surface decomposition of Ru(C6H6)* to Ru* + C6H6* over Ru(0001)
functional: optB88-vdW//rev-vdW-DF2
remark: the same calculation in rev-vdW-DF2 missed its lab check; DFT didn't follow the whole path
activation barrier from the adsorbed reactant: 0.75 eV

the gas-phase dissociative ionization e⁻ + Ti(NH2)(NMe2) → Ti(NMe2) + NH2⁺ + 2 e⁻
functional: r²SCAN-D4//ωB97X-D3(BJ)
remark: not checked against measurements; a structure keeps a stray imaginary mode; a ground state's spin is unsure
thermochemical threshold energy at 0 K: 15.09 eV

amorphous HfO2 with 6.7 OH per nm², N atom (bonded to H and 2 C, and to Hf of the surface) of intact adsorbed HNMe2, coverage 0.84 per nm²
functional: HSE06 ΔSCF on r²SCAN+rVV10 geometries
remark: not checked against measurements; one small patch, and a learned potential made the glass
core-level N 1s binding-energy shift (relative to N bonded to H and 2 C in gaseous HNMe2): -0.03 eV

c(4×4)β reconstruction of clean GaAs(001), reaction As4(g) → As4* (adsorption of a growth species), 1.28 nm² cell
functional: ωB97M-V//r²SCAN+rVV10
remark: not checked against measurements
adsorption energy (negative if bound): -0.66 eV

the gas-phase reaction Zr(NMe2)3(NEtMe) → Zr(NHMe)(NMe2)3 + C2H4
functional: PBE0-D3(BJ)
magnitude of the transition state's imaginary frequency: 997 cm-1
C-H distance in the transition state (breaking bond): 1.698 Å
N-C distance in the transition state (breaking bond): 1.537 Å
N-H distance in the transition state (forming bond): 1.153 Å

Al0.83Sc0.17N:Y (4.17 cat%), layered hexagonal structure with the layers fixed flat, stress-free, one quasi-random Al38Sc8Y2N48 cell
functional: PBEsol
remark: not checked against measurements
energy relative to the wurtzite phase: 119.1 meV per formula unit

splitting of chemisorbed HF into fluorine and hydrogen adatoms on Mo(321) pre-covered by fluorine at 10.8 atoms/nm², 1.11 nm² cell
functional: rev-vdW-DF2
remark: the barrier may be too high, as the path starts above the reactants' lowest state
F-H distance in the transition state (breaking bond): 1.18 Å
magnitude of the transition state's imaginary frequency (rigid slab): 948 cm-1
net Bader charge on the adsorbate in the transition state: -0.42 e
zero-point correction to the forward barrier: -0.18 eV

amorphous In-Ga-Zn oxide (In:Ga:Zn = 1:1:4), Zn atom (bonded to 4 O; 2.46 Å from the defect) at interstitial H (charge -1; as H on metal; nearest metals Ga at 1.5 Å, Ga at 2.3 Å, Zn at 2.5 Å, Zn at 3.0 Å and Ga at 3.1 Å)
functional: r2SCAN
remark: not checked against measurements; a learned potential made the glass; usually not the lowest form at this charge; without the cell's charged background, about 0.2 eV higher per unit of positive charge; with the core hole its sign may differ
initial-state Zn 1s binding-energy shift (relative to its element's mean in the defect-free film): -0.12 eV
initial-state Zn 1s binding-energy shift (relative to the same atom without the defect): -0.07 eV